Rh3Ir7 (#12) / DFT (r2SCAN) / shear modulus: 216 GPa / Young's modulus of elasticity: 538 GPa / Poisson's ratio: 0.24 / crystal density: 19.6 g/cm3 / B: 351 GPa / A^U: 0.19
Er3Pd8Sb4 (#225) / DFT (r2SCAN) / shear modulus: 32.8 GPa / Young's modulus of elasticity: 90.7 GPa / Poisson's ratio: 0.38 / crystal density: 10.8 g/cm3 / B: 129 GPa / A^U: 0.02
Mn2Co3Zn3 (#47) / DFT (r2SCAN) / shear modulus: 63.4 GPa / Young's modulus of elasticity: 166 GPa / Poisson's ratio: 0.31 / crystal density: 8.07 g/cm3 / B: 141 GPa / A^U: 3.9
Sc8PdAu2 (C2/m) / DFT (r2SCAN) / shear modulus: 38.5 GPa / Young's modulus of elasticity: 99.7 GPa / Poisson's ratio: 0.30 / crystal density: 6.04 g/cm3 / B: 80.7 GPa / A^U: 0.51
Sr3Ni2Sn3 (C2/m) / DFT (r2SCAN) / shear modulus: 21.1 GPa / Young's modulus of elasticity: 53.9 GPa / Poisson's ratio: 0.28 / crystal density: 5.62 g/cm3 / B: 38.7 GPa / A^U: 1.6
BaCaMn2O5 (#123) / r2SCAN+U / shear modulus: 88.2 GPa / Young's modulus of elasticity: 218 GPa / Poisson's ratio: 0.24 / crystal density: 5.44 g/cm3 / B: 130 GPa / A^U: 0.65
BaPdTe (#109) / r2SCAN+rVV10 / shear modulus: 25.4 GPa / Young's modulus of elasticity: 66.7 GPa / Poisson's ratio: 0.31 / crystal density: 7.08 g/cm3 / B: 58.8 GPa / A^U: 0.13
VFe3Ga (Cmcm) / DFT (r2SCAN) / shear modulus: 59.1 GPa / Young's modulus of elasticity: 156 GPa / Poisson's ratio: 0.32 / crystal density: 7.72 g/cm3 / B: 148 GPa / A^U: 4.7
TmFe6Sn6 (#191) / DFT (r2SCAN) / shear modulus: 65.3 GPa / Young's modulus of elasticity: 162 GPa / Poisson's ratio: 0.24 / crystal density: 8.94 g/cm3 / B: 105 GPa / A^U: 0.38
Sc2SbS (#62) / DFT (r2SCAN) / shear modulus: 52.4 GPa / Young's modulus of elasticity: 130 GPa / Poisson's ratio: 0.24 / crystal density: 4.58 g/cm3 / B: 82.3 GPa / A^U: 0.25
Ta2Rh6B (#225) / DFT (r2SCAN) / shear modulus: 117 GPa / Young's modulus of elasticity: 308 GPa / Poisson's ratio: 0.32 / crystal density: 13.3 g/cm3 / B: 279 GPa / A^U: 0.04
Sr3RhN3 (P63/m) / DFT (r2SCAN) / shear modulus: 38.3 GPa / Young's modulus of elasticity: 97.4 GPa / Poisson's ratio: 0.27 / crystal density: 5.01 g/cm3 / B: 70.7 GPa / A^U: 0.09